First-principles data

- Zr2Ti2VN5 [R-3m], neutral v_V, 40 atoms per supercell: DFT (PBEsol) DOS within ~0.4 eV of EF 0.416 states/eV per atom
- Ti6WIr5 [Cmmm]: HSE06 hybrid DFT DOS within ~0.4 eV of EF 0.606 states/eV per atom
- ordered PdNiSn0.5Ge0.5 [P-1]: r2SCAN meta-GGA DOS within ~0.4 eV of EF 0.268 states/eV per atom, mixing enthalpy with respect to P21/m PdNiSn and P21/m PdNiGe 35.57 meV/atom
- Al6N4PSb [Cm]: DFT (PBEsol) (remark: doubtful: it relaxed to a cell whose proportions differ from the given one's by over 8%) DOS within ~0.4 eV of EF 0.122 states/eV per atom
- LaNi3GaB [P-31m]: OFR2 DOS within ~0.4 eV of EF 0.645 states/eV per atom
- Sr3Mg2 [P4/mbm], Ca substituting for Sr (4-fold site), 1 in 18: r2SCAN+SOC DOS within ~0.4 eV of EF 0.966 states/eV per atom
- ScIrAu2 [P4/mmm], neutral Ir_Au, 32 atoms per supercell: DFT-LDA DOS within ~0.4 eV of EF 0.297 states/eV per atom
- TaMo3Ge4Si4 [Pm], As_Si (next to 3 Ge, 3 Mo, 2 Si and 2 Ta), 1/8 substitution: r2SCAN+rVV10 DOS within ~0.4 eV of EF 0.159 states/eV per atom
- ordered HfSe1.75Te0.25 [P3m1]: r2SCAN+rVV10 (remark: doubtful: the average over energy may be far from the value at the Fermi level itself, and can even change the other way) DOS within ~0.4 eV of EF 0.156 states/eV per atom
- IrIn6 [P4/mmm], Cd_In (site 1 of 3), 1/24 substitution: DFT (PBEsol) DOS within ~0.4 eV of EF 0.437 states/eV per atom
- BaIr2Ga9 [P6/mmm], Pt substituting for Ir, 1 in 4: DFT (PBEsol) DOS within ~0.4 eV of EF 0.239 states/eV per atom
- LaPtGa2Al4 [P4/mmm]: r2SCAN meta-GGA DOS within ~0.4 eV of EF 0.202 states/eV per atom
- L12 NbRu3 [Pm-3m], Zn substituting for Nb, 1 in 8: DFT (PBEsol) DOS within ~0.4 eV of EF 1.118 states/eV per atom
- Ca2Ir4NiP3 [P-4m2], neutral V_Ca, 30 atoms per supercell: r2SCAN+rVV10 DOS within ~0.4 eV of EF 0.528 states/eV per atom
- WZn6 [Fm-3m], Ta substituting for W, 1 in 4: AM05 DOS within ~0.4 eV of EF 0.558 states/eV per atom
- Pd6Bi5AsSb2 [P1], distant pair: r2SCAN meta-GGA DOS within ~0.4 eV of EF 0.444 states/eV per atom
- Pt5Al [Cmmm], Au substituting for Pt (site 1 of 3), 1 in 30: DFT (PBEsol) DOS within ~0.4 eV of EF 0.707 states/eV per atom
- Ru2CoCu [P-6m2], neutral Ru_Cu, 36 atoms per supercell: r2SCAN meta-GGA DOS within ~0.4 eV of EF 0.976 states/eV per atom, near-EF spin polarization 13.04 %, maximum spin magnetic moment on a single atom 1.982 μB
- MnCoPt6 [P4/mmm], Ga_Co, 1/4 substitution: DFT (PBEsol) (remark: not the ground state) DOS within ~0.4 eV of EF 1.040 states/eV per atom, near-EF spin polarization -15.64 %, maximum spin magnetic moment on a single atom 3.744 μB
- Nb6PtGe [Pm-3], neutral V_Ge, 32 atoms per supercell: r2SCAN meta-GGA DOS within ~0.4 eV of EF 1.051 states/eV per atom
- Ta7Ir6 [R-3m]: HSE03 DOS within ~0.4 eV of EF 0.706 states/eV per atom
- La3Pt9ZnB2 [P-3m1], N substituting for B, 1 in 4: r2SCAN meta-GGA DOS within ~0.4 eV of EF 0.240 states/eV per atom
- TiNi6Zn [P4/mmm]: r2SCAN meta-GGA DOS within ~0.4 eV of EF 0.621 states/eV per atom, near-EF spin polarization -52.32 %, maximum spin magnetic moment on a single atom 0.296 μB
- Ti4TaGe3 [I4/mcm], neutral V_Ti, 32 atoms per supercell: r2SCAN meta-GGA DOS within ~0.4 eV of EF 0.746 states/eV per atom